First-principles data

According to DFT-r2SCAN, the (001) face of tetragonal PdCdAs [I4/mmm] has a workfunction of 4.01 eV.